Calculated properties

- Cu (Fm-3m), cleavage through a sheet of Se on Cu sites in the (100) plane, 3.92 Se per nm² or 1 per 4 primitive cells of the plane, neutral cell, cut between atomic planes 1.79 Å apart: RPBE on rescaled r2SCAN geometries (remark: the same calculation in r2SCAN missed its lab check) change in the relaxed work of separation per Se atom (its segregation energy from the crystal to the new surface, negative if it embrittles) -1.47 eV, relative change in the relaxed work of separation (from the pure crystal's) -35.1 %
- iridium (Fm-3m), (111) cleavage through a layer of substitutional Se on Ir sites, selenium sheet concentration 3.91/nm², equivalent to 1 in every 4 primitive planar cells, neutral supercell, split at an interlayer distance of 2.22 Å: r2SCAN+rVV10 on r2SCAN geometries (remark: the same calculation in r2SCAN missed its lab check) change in the relaxed work of separation per Se atom (its segregation energy from the crystal to the new surface, negative if it embrittles) -2.94 eV, relative change in the relaxed work of separation (from the pure crystal's) -31.2 %